Calculated properties

We ran r2SCAN meta-GGA on the (0001) surface of MgAg2 (space group P-3m1) and found that its surface energy per unit area is 0.95 J/m^2.
We ran r2SCAN meta-GGA on the (101) surface of ordered Ti2In0.5Al0.5N (space group Pmmn) and found that its surface energy per unit area is 1.67 J/m^2.
When the (111) surface of ScNi3 (space group Pmc2_1) is calculated with r2SCAN meta-GGA, the surface energy per unit area is 2.13 J/m^2.
When the (101) surface of CaTiTeO6 (space group P21/c) is calculated with r2SCAN meta-GGA, the surface energy per unit area is 1.04 J/m^2.
We ran r2SCAN meta-GGA on the (011) surface of BaNiIr (space group Imma) and found that its surface energy per unit area is 0.34 J/m^2.
When the (011) surface of ordered Hf0.5Ti0.5O2 (space group P2/c) is calculated with r2SCAN meta-GGA (remark: perhaps lowered by a distortion), the surface energy per unit area is 1.58 J/m^2.
We ran r2SCAN meta-GGA on the (100) surface of PbB2O4 (space group Ama2) and found that its surface energy per unit area is 0.32 J/m^2.
When the (1-11) surface of Na8Al6HSi6O26Br (space group P1) is calculated with r2SCAN meta-GGA, the surface energy per unit area is 1.15 J/m^2.
We ran r2SCAN meta-GGA on the (0001) surface of Pt3Ga2Si4 (space group P-3m1) and found that its surface energy per unit area is 0.96 J/m^2.
When the (031) surface of Ti5Ge4 (space group Pnma) is calculated with DFT (PBEsol), the surface energy per unit area is 1.97 J/m^2.
We ran r2SCAN meta-GGA on the (213) surface of Nb3WB4 (space group Amm2) and found that its surface energy per unit area is 3.35 J/m^2.
We ran r2SCAN meta-GGA on the (10-11) surface of Hf4SiN3 (space group P63/mmc) and found that its surface energy per unit area is 1.99 J/m^2.
When the (11-20) surface of Ti4Mn2CoSn (space group R-3m) is calculated with r2SCAN meta-GGA, the surface energy per unit area is 1.60 J/m^2.
We ran r2SCAN meta-GGA on the (110) surface of RaRh2P4 (space group I4/mmm) and found that its surface energy per unit area is 0.60 J/m^2.
We ran r2SCAN meta-GGA on the (131) surface of Hf3Ti3C2N3 (space group P2_1/m) and found that its surface energy per unit area is 1.84 J/m^2.
We ran r2SCAN meta-GGA on the (114) surface of MoB (space group I41/amd) and found that its surface energy per unit area is 3.06 J/m^2.
When the (10-12) surface of HfTi2WC4 (space group P63/mmc) is calculated with r2SCAN meta-GGA, the surface energy per unit area is 3.06 J/m^2.
When the (10-10) surface of ThMnAs2 (space group P-3m1) is calculated with r2SCAN meta-GGA, the surface energy per unit area is 0.76 J/m^2.
We ran r2SCAN+rVV10 on the (10-2) surface of CsAgHfTe3 (space group P2_1/m) and found that its surface energy per unit area is 0.38 J/m^2.
We ran r2SCAN+rVV10 on the (511) surface of Tb5Ag2Sb (space group Fmmm) and found that its surface energy per unit area is 1.23 J/m^2.
We ran r2SCAN meta-GGA on the (320) surface of ordered Cd0.5Zn0.5O (space group Pna2_1) and found that its surface energy per unit area is 1.03 J/m^2.
We ran r2SCAN meta-GGA on the (11-1) surface of MnFe3Ga (space group P2_1/m) and found that its surface energy per unit area is 2.01 J/m^2.
When the (110) surface of TaReC (space group P4/nmm) is calculated with r2SCAN meta-GGA, the surface energy per unit area is 2.28 J/m^2.
We ran r2SCAN meta-GGA on the (211) surface of Be3InBP4 (space group P-43m) (remark: perhaps lowered by a distortion) and found that its surface energy per unit area is 0.41 J/m^2.
When the (102) surface of BeZnAl2As2Te2 (space group P-42_1m) is calculated with r2SCAN meta-GGA, the surface energy per unit area is 0.56 J/m^2.
When the (011) surface of Be2Zn3Al5As5Te5 (space group P222_1) is calculated with r2SCAN meta-GGA, the surface energy per unit area is 0.59 J/m^2.
When the (130) surface of TiNbGaGe3 (space group C2) is calculated with r2SCAN meta-GGA, the surface energy per unit area is 1.50 J/m^2.
We ran DFT-LDA on the (01-12) surface of Zr2W3Re (space group R-3m) and found that its surface energy per unit area is 3.46 J/m^2.
We ran r2SCAN meta-GGA on the (10-14) surface of Al3RuO6 (space group R32) and found that its surface energy per unit area is 1.81 J/m^2.
When the (102) surface of Ru2TaSn (space group I4/mmm) is calculated with r2SCAN meta-GGA, the surface energy per unit area is 2.02 J/m^2.
We ran r2SCAN meta-GGA on the (01-12) surface of RhOs3Te8 (space group R-3) and found that its surface energy per unit area is 1.05 J/m^2.
When the (010) surface of Hg6Si2O7 (space group C2/m) is calculated with r2SCAN meta-GGA, the surface energy per unit area is 0.25 J/m^2.